Computed values

| Crystal | Space group | System | Theory | Remark | Result |
|---|---|---|---|---|---|
| c-silicon | - | H_{i}–Te_{Si} center, charge +1, C3v symmetry, local vibrational mode: the 2nd highest of 2, a bend or wag of H across its bond to Si, 2-fold degenerate | r²SCAN | - | harmonic frequency shift on replacing the defect's hydrogen with deuterium -227.0 1/cm; ratio of harmonic wavenumbers before and after replacing the H atom in the defect with deuterium 1.397 |
| monoclinic hafnium oxide | - | N_{O}–In_{Hf} center, charge +4, at a 3-fold site of O, C1 symmetry, local vibrational mode: the 3rd highest of 3 | r²SCAN | its lab check passed, but had no case like this; the structure may be metastable in r2SCAN | isotopic shift in harmonic frequency on replacing the defect's ¹⁴N with ¹⁵N -3.9 1/cm |
| beta-silicon nitride | - | H_{i} center, charge +1, C3 symmetry, local vibrational mode: the highest of 3, mainly a stretch of N-H | r²SCAN | rough, as the stretch pulls hard on its neighbours | harmonic frequency shift on replacing the defect's hydrogen with deuterium -645.7 1/cm; ratio of harmonic wavenumbers before and after replacing the H atom in the defect with deuterium 1.360; Δω_harm (¹⁴N → ¹⁵N at an N site 1.08 Å from the defect H) -5.5 1/cm |
| wurtzite GaN | P63mc | B on Ga's site next to a vacancy of Ga, charge -3, C1 symmetry, local vibrational mode: the 4th highest of 6 found about its light atoms, mostly of atoms other than the defect's B, in a phonon gap | r²SCAN | its lab check passed, but had no case like this; the defect has a further local mode, which wasn't calculated; further local modes may be missing | change in harmonic wavenumber when the defect's boron-11 atom is replaced by boron-10 0.4 1/cm |
| 4H-silicon carbide | - | C_{Si}–Al_{Si} center, 4H polytype, charge -1, C1 symmetry, local vibrational mode: the highest of 3, mostly of atoms other than the defect's C, in a phonon gap | r²SCAN | its lab check passed, but had no case like this | ¹²C→¹³C isotope shift of the harmonic frequency for the defect's C atom -1.6 1/cm |
| α-quartz silica | P3221, trigonal | P_{Si}–B_{Si} center, charge +1, C1 symmetry, local vibrational mode: the 2nd highest of 2, in a phonon gap | r²SCAN | its lab check passed, but had no case like this | change in harmonic wavenumber when the defect's boron-11 atom is replaced by boron-10 3.1 1/cm; Δω_harm (¹⁶O → ¹⁸O at an O site 1.45 Å from the defect B) -35.8 1/cm |